Q: What does r2SCAN+rVV10 on r2SCAN geometries give for the recoil ejection of H from the surface of hydroxylated monoclinic ZrO2(001), with 7.5 bridging OH per nm² (kick along the outward normal to the H atom, which has 1 H-O bond to the surface and is outermost, 1.07 nm² cell at 0 K) (remark: not checked against measurements)?
A: The unrelaxed removal energy of neutral H (all atoms fixed) is 5.15 eV.

Task: estimate the r2SCAN+rVV10//rev-vdW-DF2 result for splitting of Pt(CH2CHCH2)2* into co-products Pt(CH2CHCH2)* and CH2CHCH2* on the (111) face of platinum (remark: this method puts whole depositions too far uphill).
Answer: surface reaction energy ΔE, each adsorbate in its own cell -0.30 eV

Task: estimate the RPBE ΔSCF on r2SCAN+rVV10 geometries result for a C atom (in C6H18N3Ti; bonded to 3 H and N; one of 6 alike) of the adsorbed product of the step Ti(NMe2)4 → Ti(NMe2)3* + NMe2* on half-monolayer (2×1) phase of O in triply coordinated sites on W(110) (surface coverage 0.88 nm⁻²) (remark: its lab check passed, but had no case like this; the product may have lower forms).
Answer: C 1s binding energy (referenced to the Fermi level, calibrated to one measured line) 285.20 eV

Task: estimate the PBEsol on HSE06 geometries result for Be on Si's site next to interstitial O in 4H-SiC (space group P63mc) (4H polytype, charge -1, spin 1/2, on the quasi-cubic site of Si, about Cs symmetry, nucleus: O with 1 C at 1.36 Å, 1 Si at 1.67 Å and 1 Be at 1.78 Å, part of the defect, 1.36 Å from the atom with the most spin).
Answer: a_iso(¹⁷O) -8.70 MHz, axial component of the ¹⁷O hyperfine tensor, (A∥ − A_iso)/2 -16.0 MHz, oxygen-17 quadrupole coupling constant (QCC) 7.90 MHz and ∫(ρ↑ − ρ↓) dV over the atom's Voronoi cell 0.085 electrons

Q: What does ωB97X-D3(BJ) give for the product complex of the gas-phase ligand exchange Hf(N(CH3)2)4 + Al(CH3)3 → Hf(N(CH3)2)3(CH3) + Al(N(CH3)2)(CH3)2 (singlet)?
A: The entropy relative to the separated reactants at 298 K and 1 bar is -238.1 J/(mol K), the N···Al separation in the additional bonding contact between the reactants is 1.94 Å, the Mayer bond order of the additional N–Al bond between the two reactants is 0.56 and the sum of Hirshfeld atomic charges Σq over the fragment from reactant 1 is 0.26 e.

Task: estimate the HSE06 hybrid DFT result for Al incorporated on the Mg sublattice neighboring Ti incorporated on the Mg sublattice in MgO (q = +1, S = 1, near-C2v point group).
Answer: total aluminum spin population 0.00 electrons, total magnesium spin population 0.06 electrons, total oxygen spin population 0.26 electrons and total titanium spin population 1.67 electrons

Q: What does ωB97M-V/SMD//B3LYP-D4 give for the first transition state for cleavage of the Si-N bond in the silicon nitride cluster model Si(OH)3-NH2 by aqueous HF2⁻ (4 further explicit waters, etchant at 1 mol/L, associative path; at this point: Si-F forms)?
A: The Wiberg bond index of the Si–N bond to the leaving group is 0.49, the intrinsic atomic orbital partial charge on the central silicon atom is 1.90 e, the q_IAO(leaving N) is -0.78 e and the Si-F Wiberg bond order (forming bond) is 0.16.

Task: estimate the r2SCAN ΔSCF on r2SCAN+rVV10 geometries result for a surface O atom (bonded to O and 3 Hf; 4.7 Å below the adsorbate-free surface's top heavy atom; one of 2 alike) beside reacted ClF3 (split into ClF2 (on Hf) and F (on Hf)) on a-HfO2 (6.7 F/nm²) (surface coverage 0.84 nm⁻²) (remark: its lab check passed, but had no case like this; one small patch, and a learned potential made the glass; the surface is metastable, as it has a lower form; other products may be lower).
Answer: initial-state contribution to the O 1s core-level shift relative to the substrate peak 2.30 eV

Task: estimate the r2SCAN on HSE06 geometries result for Ag incorporated on the Ga sublattice in GaAs (charge -1, spin 1/2, about C1 symmetry, nucleus: As with 4 Ga at 2.45 to 2.47 Å, 3.95 Å from the atom with the most spin) (remark: sensitive to the k-mesh).
Answer: ∫(ρ↑ − ρ↓) dV over the atom's Voronoi cell 0.037 electrons

Q: What does HSE06 on r2SCAN+rVV10 geometries give for rock salt Zn0.67Mg0.33O with La on 12.5% of the cation sites and compensating vacancies on 6.25% of the cation sites (stress-free, one quasi-random Zn23Mg16La6O48 cell) (remark: this method missed its lab check)?
A: The computed band gap Eg (counting any defect levels) is 3.7 eV.

Q: What does rev-vdW-DF2 give for the reaction 11/8 Mo5Si3(s) + MoO2Cl2(g) → 21/8 Mo3Si(s) + SiO2(s) + 1/2 SiCl4(g) (remark: this method missed its lab check, putting depositions too far uphill)?
A: The electronic energy change of the reaction, ΔE is -3.89 eV, the reaction free energy at 200 °C with each gas at 1 bar is -3.12 eV, the reaction free energy at 300 °C with each gas at 1 bar is -2.97 eV and the reaction free energy at 400 °C with each gas at 1 bar is -2.83 eV.

Q: What does HSE06-D3(BJ)//r2SCAN+rVV10 give for the etch step *AsH + HBr(g) → Br (on 1 In) + *AsH-H (HBr splitting its H-Br bond; once the site has reacted with 1 HBr) on bare In0.5Ga0.5As(110) (1.46 nm² cell) (remark: not checked against measurements; a barrierless path may exist; a lower path may exist; the alloy is an ordered stand-in)?
A: The activation barrier relative to the adsorbed reactants is 0.89 eV, the energy of the transition state with respect to the infinitely separated reactants is 0.13 eV and the ΔE‡_rev is 0.75 eV.

Task: estimate the HSE06 + one-dimensional multiphonon theory result for a native P interstitial in InP (M_tot = 0 μ_B at q = +3, M_tot = 1 μ_B at q = +2) (remark: one charge is never the lowest (negative U); one vibration describes it poorly; from an extrapolated curve; other routes probably dominate; depends on where the coupling is taken; such values missed their lab check badly, and real capture can be far faster).
Answer: direct MPE electron capture cross section at room temperature (initial charge +3) 5.4e-16 cm², direct MPE electron capture cross section at 150 K (initial charge +3) 2.2e-16 cm², direct MPE electron capture cross section at 450 K (initial charge +3) 1e-15 cm², direct multiphonon electron capture coefficient at room temperature for the defect in charge state +3 2.2e-08 cm³/s and Ea of the electron capture cross section around 300 K, defect initially in charge state +3 0.04 eV

Task: estimate the r2SCAN molecular dynamics result for one impact of a neutral 25 eV Ar atom on β-Si3N4(0001) with 6.0 NH2 and 6.0 NH per nm², after 6.0 exchanges per nm² of NH2 for Cl (incident along the normal, on a line that passes 0.08 Å from H 0.7 Å above the top and 0.49 Å from N 0.1 Å below the top, slab at 0 K, depths below the host's highest atom, negative above it) (remark: one trajectory, not a mean).
Answer: projectile nearest-neighbour distance after 1.2 fs 3.68 Å, projectile nearest-neighbour distance after 7.1 fs 3.20 Å, projectile nearest-neighbour distance after 13 fs 2.59 Å, projectile nearest-neighbour distance after 19 fs 1.96 Å, projectile nearest-neighbour distance after 25.1 fs 1.47 Å and projectile nearest-neighbour distance after 32.7 fs 1.76 Å

Q: What does r2SCAN+rVV10 give for a short-circuited bottom SrRuO3(001) (SrO-terminated) / tetragonal P4mm PbTiO3(001) / top Pd(001) capacitor (TiO2-ended film 17 cation planes thick, cubic perovskite SrRuO3 and fcc Pd in-plane matched to the film, abrupt single-domain, polarization pointing down) (remark: not checked against measurements)?
A: The mid-film ε⊥ (vs. bulk clamped to the film's in-plane lattice) is -2.5 % and the mean cation–anion relative polar displacement along the plane normal in the bulk is 0.41 Å.

Task: estimate the rev-vdW-DF2 result for Rh substituting for one Ru atom 0.8 Å beneath the stepped Ru(10-15) surface.
Answer: z(Rh) − z(top atoms of clean surface) -0.70 Å, Rh offset from the lattice site 0.06 Å, nearest Rh–Ru separation 2.63 Å, Bader effective charge of Rh -0.21 e and maximum relaxation distance of any host atom 0.02 Å

Q: What does r2SCAN meta-GGA give for S-doped 3C-SiC (F-43m, 7.6×10²⁰ cm⁻³, 1.56% of Si sites substituted) (non-SOC calculation, ordered array of charge-neutral dopants, undoped r2SCAN cell parameters, dopant point group -43m) (remark: the same calculation in HSE06 missed its lab check; another form is close in energy, and other methods may prefer it)?
A: The computed change in Eg on adding as many electrons to the undoped host in jellium is -0.013 eV, the optical effective mass for the same electron doping modelled by a uniform neutralising background instead of dopants is 0.371 m_0 and the bare plasma energy of the jellium-doped host at the same electron density is 2.37 eV.

Q: What does r2SCAN+rVV10 give for an isolated slab of 8 cation layers cleaved from bulk α-Al2O3 (corundum, R-3c) along the (01-12) plane (indexed with a 4.8 × 4.8 × 13.0 Å unit cell, 2×2 lateral cell, unpassivated faces, 2 Mg at Al sites plus 1 vacant O site per 97 Å² cell, dopants in the innermost layers) (remark: not checked against measurements)?
A: The average ECN of Mg is 4.75, the average Mg–ligand distance in the first coordination shell is 1.966 Å, the ⟨q_Bader⟩ of Mg is 1.66 e, the min. Mg–Mg pair distance is 3.72 Å, the shortest Mg–V_O distance is 1.95 Å and the avg. bond-vector change (far from dopants) is 0.02 Å.

Q: What does rev-vdW-DF2 give for an ordered monolayer of the amine C10H6F17N (R-NH2 → RNH2*, R = 1H,1H,2H,2H-perfluorodecyl) on bare Cu(100) surface (areal density 3.16 nm⁻², 1-molecule supercell)?
A: The number of gauche torsions along the tails, Ng is 0 per cell, the mean number of surface anchoring bonds is 1 per molecule and the bond length between the molecule's anchoring N atom and the substrate Cu is 2.13 Å.

Q: What does HSE06 hybrid DFT give for an O atom (bonded to 3 Ga at 1.88 to 1.98 Å; 2.3 Å from the defect's centre; 4.1 Å into the amorphous InGaZnO4 from the interface) at N on O's site with added H (charge +5; spin moment 1 μB; 3.7 Å into the amorphous InGaZnO4 from the interface) in a stack of amorphous InGaZnO4 capped with amorphous Al2O3 (remark: one small model of the interface; includes a wider rearrangement of the stack; an unsure alignment; atoms move off their sites)?
A: The q_O (IAO, ground state) is -0.76 e.

Task: estimate the r2SCAN+rVV10 result for an individual cobalt adatom on the surface of monolayer 1T-HfSe2 (remark: this method missed its lab check on metal adatoms; functionals disagree on its spin).
Answer: adatom binding energy relative to the free atom (negative = bound) -3.313 eV

Q: What does RPBE ΔSCF on r2SCAN+rVV10 geometries give for a surface Co atom (bonded to 9 Co, and to N of the adsorbate; 0.1 Å above the adsorbate-free surface's top heavy atom; one of 3 alike) beside the adsorbed product of the step NMe2* → NMe* + CH3* (earlier: NMe2 is adsorbed alone) on clean Co(0001) surface (surface coverage 1.19 nm⁻²) (remark: its lab check passed, but had no case like this; the product may have lower forms; about the mean of a spin-split line)?
A: The EB(Co 2p3/2) − EB(substrate Co 2p3/2) is -0.04 eV.

Task: estimate the LAK on r2SCAN geometries result for an O atom (bonded to 3 In at 2.09 to 2.17 Å) in amorphous InZnO_x (In/Zn = 2/1) (defect-free quenched configuration #3) (remark: such values missed their lab check; a learned potential made the glass).
Answer: ¹⁷O C_Q -4.10 MHz

Task: estimate the r2SCAN+rVV10 result for a shorted capacitor of tetragonal (P4mm) KNbO3 (001) between TiN(001) electrodes (16 cation planes thick, ending in NbO2 below and KO above, rock-salt TiN strained to fit the film, started as one domain, polarized toward the top interface, polarity named as it started) (remark: the same calculation in HSE06 missed its lab check; the electrode is strained by up to 6.0%; the film split into two opposed domains, so its polarization and field are only means; carriers spilled into the film in r2SCAN+rVV10, so barriers and fields reflect a pinned band edge, not the interface; rough, as the potential in the film isn't linear).
Answer: conduction-band offset from the electrode Fermi level (P away from the interface) -0.31 eV, Schottky barrier for electrons ΦBn (P toward the contact) -0.62 eV, Schottky barrier for holes ΦBp (P away from the contact) 2.23 eV and depth of the valence-band maximum below the electrode Fermi level (P toward the interface) 2.54 eV